When an O atom (of a hydroxyl; neighbours Ga at 1.95 Å (which has 4 O), Zn at 1.98 Å (4 O); H at 1.002 Å; 1.0 Å from the defect) at interstitial H (charge +1; as a hydroxyl; nearest metals Ga at 2.3 Å, Zn at 2.3 Å, Zn at 2.7 Å, Ga at 2.8 Å and In at 3.0 Å) in amorphous InGaZnO4 of low density (5.53 g/cm³) (1 eV broadening, energy scale calibrated to ZnO's measured peak) is calculated with r2SCAN with a full core hole (remark: not checked against measurements; a learned potential made the glass), the absolute height of the 1st of 2 peaks in the oxygen K-edge absorption spectrum is 1.35 Mb and the oxygen K-edge photoabsorption cross section at peak 2 of 2 is 1.49 Mb. We ran LAK with a full core hole on r2SCAN geometries on an O atom (of a hydroxyl; neighbours Zn at 1.97 Å (which has 4 O), Zn at 2.07 Å (4 O), In at 2.27 Å (5 O); H at 0.969 Å; 0.97 Å from the defect) at interstitial H (charge +1; as a hydroxyl; nearest metals Zn at 2.4 Å, Zn at 2.5 Å, Zn at 2.7 Å, In at 2.8 Å and Zn at 3.0 Å) in amorphous indium-zinc oxide (1:3 In:Zn) (broadened by 1 eV, energy scale aligned to the experimental peak of ZnO) (remark: not checked against measurements; a learned potential made the glass) and found that its absolute height of the 1st of 2 peaks in the oxygen K-edge absorption spectrum is 1.30 Mb and its oxygen K-edge photoabsorption cross section at peak 2 of 2 is 0.99 Mb.